Simulation summary

TASK gives yttrium copper germanide (YCu6Ge2) (space group P4/mmm) a density of electronic states g(E) within roughly 0.4 eV on either side of the Fermi level of 0.287 states/eV per atom.
HISS gives niobium vanadium carbide (Nb2V2C3) (space group R3m) a density of electronic states g(E) within roughly 0.4 eV on either side of the Fermi level of 0.328 states/eV per atom.
GGA-PBEsol predicts that manganese substituting for iron (MnFe) in skutterudite EuFe4P12 (1 in 8) has a density of electronic states g(E) within roughly 0.4 eV on either side of the Fermi level of 0.676 states/eV per atom, a spin polarization near the Fermi level of 24.55 %, a total magnetization of the cell of 14.46 μ_B and a maximum local spin moment of 6.527 μ_B.
HSE12 gives intermetallic Sc2HfZr2Co2 (space group P1) a density of electronic states g(E) within roughly 0.4 eV on either side of the Fermi level of 0.725 states/eV per atom.
r²SCAN predicts that tantalum substituting for niobium (TaNb) (next to 12 Co, 1 Nb and 3 Pt) in intermetallic Nb3Co8Pt (space group P3m1) (1 in 9) (remark: not the ground state) has a density of electronic states g(E) within roughly 0.4 eV on either side of the Fermi level of 1.078 states/eV per atom, a spin polarization near the Fermi level of -30.02 %, a total magnetization of the cell of 40.91 μ_B and a maximum local spin moment of 1.825 μ_B.
optB88-vdW predicts that a neutral barium interstitial (Ba(i)) in intermetallic Ba4ZnAl (space group P4/mmm) (24-atom cell) has a density of electronic states g(E) within roughly 0.4 eV on either side of the Fermi level of 1.069 states/eV per atom.
vdW-DF3-opt1 gives Ag1 Al5 Co2 Ni1 Rh1 (space group Amm2) a density of electronic states g(E) within roughly 0.4 eV on either side of the Fermi level of 0.414 states/eV per atom.
GGA-PBEsol gives germanium substituting for tin (GeSn) in intermetallic Cu3Sn (space group P63/mmc) (1 in 6) a density of electronic states g(E) within roughly 0.4 eV on either side of the Fermi level of 0.277 states/eV per atom.
r2SCAN+D3(BJ) predicts that a neutral H interstitial in Ta2MoVS8 (space group Pmm2) (24-atom cell) has a density of electronic states g(E) within roughly 0.4 eV on either side of the Fermi level of 0.353 states/eV per atom, a spin polarization near the Fermi level of -9.39 %, a total magnetization of the cell of 2.934 μ_B and a maximum local spin moment of 0.905 μ_B.
AM05 gives Zr2TaSiC4 (space group P3m1) a density of electronic states g(E) within roughly 0.4 eV on either side of the Fermi level of 0.320 states/eV per atom.
GGA-PBEsol gives SrCu (space group Pnma) a density of electronic states g(E) within roughly 0.4 eV on either side of the Fermi level of 0.552 states/eV per atom.
vdW-DF3-opt1 gives cadmium substituting for copper (CdCu) (site 1 of 2) in intermetallic AuCu3 (space group I4/mmm) (1 in 24) a density of electronic states g(E) within roughly 0.4 eV on either side of the Fermi level of 0.296 states/eV per atom.
SOGGA predicts that Lu4 S1 Se3 (space group Pm-3m) has a density of electronic states g(E) within roughly 0.4 eV on either side of the Fermi level of 0.408 states/eV per atom and an E_mix (ref. LuS and LuSe, both Fm-3m) of 21.24 meV/atom.
HSE03 gives oxygen substituting for nitrogen (ON) (site 7 of 7) in hafnium titanium nitride (Hf4Ti3N7) (space group R3m) (4.76% O) a density of electronic states g(E) within roughly 0.4 eV on either side of the Fermi level of 0.318 states/eV per atom.
HISS+SOC predicts that As1 Ga2 P1 (space group P-1) has a density of electronic states g(E) within roughly 0.4 eV on either side of the Fermi level of 0.284 states/eV per atom.
r2SCAN+SOC predicts that a neutral Sc interstitial in Sc5As4Se (space group I4/m) (30-atom cell) has a density of electronic states g(E) within roughly 0.4 eV on either side of the Fermi level of 0.429 states/eV per atom.